DFT results

Within r2SCAN molecular dynamics, one impact of a neutral 25 eV Kr atom on clean monoclinic HfO$_2$($\bar{1}$11) surface (at normal incidence, lateral offsets 0.80 Å from O (1.2 Å down from the top) and 1.59 Å from Hf (1.2 Å down from the top), surface at 0 K) (remark: not checked against measurements; one trajectory, not a mean) is found to have a kinetic energy of the scattered Kr of 3.46 eV, a ratio of outgoing to incoming kinetic energy for scattered krypton of 13.8 %, an angle of reflection θ$_r$ of Kr relative to the normal of 24 degrees and an angle between the incident and final velocities of the scattered Kr of 156 degrees.